{"compound": "monoclinic Cs2Ge2Se5", "space_group": "P21/c, no. 14", "method": "DFT (PBEsol)", "average volume per atom [Å³ per atom]": 37.4}
{"compound": "Zr2N2O", "space_group": "I4/mmm", "system": "+3% biaxial strain in the (100) plane", "method": "PET-OMat-S (machine-learned potential)", "average volume per atom [Å³ per atom]": 18.2}
{"compound": "V2Pt3", "space_group": "Immm", "system": "-3% biaxial strain in the (100) plane", "method": "MEAM (force field)", "average volume per atom [Å³ per atom]": 13.6}
{"compound": "V3Ta2Al", "space_group": "P4/mmm", "method": "DFT (r2SCAN)", "average volume per atom [Å³ per atom]": 15.2}
{"compound": "hexagonal CaLa2Zn6", "space_group": "P6/mmm, no. 191", "system": "+1.5% uniaxial strain along [0001]", "method": "PET-OMat-S (machine-learned potential)", "average volume per atom [Å³ per atom]": 23.0}
{"compound": "trigonal MgCd2S3", "space_group": "P3m1, no. 156", "method": "PBEsol+D3", "average volume per atom [Å³ per atom]": 23.7}
{"compound": "monoclinic GeIBr2", "space_group": "C2/m, no. 12", "system": "at 1 GPa", "method": "HSE06+D3", "average volume per atom [Å³ per atom]": 36.3}
{"compound": "ZrNbZn6", "space_group": "Amm2", "method": "DFT (PBEsol)", "average volume per atom [Å³ per atom]": 15.3}
{"compound": "trigonal ordered Si0.5Ge0.5", "space_group": "P3m1, no. 156", "method": "hybrid DFT (HSE06)", "average volume per atom [Å³ per atom]": 21.3}
{"compound": "Ta4ZnSnC2", "space_group": "P-6m2", "method": "DFT (r2SCAN)", "average volume per atom [Å³ per atom]": 15.0}
{"compound": "V3O", "space_group": "I-42m", "method": "r²SCAN+D3(BJ)-ATM", "average volume per atom [Å³ per atom]": 11.1}
{"compound": "cubic ZrRuFeSn", "space_group": "F-43m, no. 216", "method": "DFT (PBEsol)", "average volume per atom [Å³ per atom]": 15.6}